At the GGA-PBE level, beta-Ni3Sb shows a density ρ of 9.472 g/cm^3, an average nearest-neighbor distance of 2.569 Å, an a-axis length of 5.933 Å and a shortest interatomic distance involving Ni of 2.569 Å. Experimentally, it has a = 6.066 Å (cubic).

At the GGA-PBE level, AlGaS3 (R3c) shows a density ρ of 3.523 g/cm^3, an average nearest-neighbor distance of 2.408 Å, an a-axis length of 6.151 Å, a lattice parameter c of 16.65 Å and a mean distance d_avg of the 6 nearest atoms from the Al site of 2.436 Å.

At the LDA level, CaPbPt3O8 (R3m) shows a density ρ of 9.110 g/cm^3, an average nearest-neighbor distance of 2.061 Å, an a-axis length of 6.250 Å, a lattice parameter c of 15.53 Å and a mean distance d_avg of the 6 nearest atoms from the Pb site of 2.443 Å.

At the GGA-PBEsol level, KCu3MnS4 (P-43m) (under biaxial strain of +0.75% in the (001) plane) shows a density ρ of 3.724 g/cm^3, an average nearest-neighbor distance of 2.300 Å, a minimum first-shell distance around Mn of 2.158 Å, a distance from Mn to its farthest first-shell neighbor of 2.158 Å and a relative change in the (001) interplanar spacing of -1.212 %.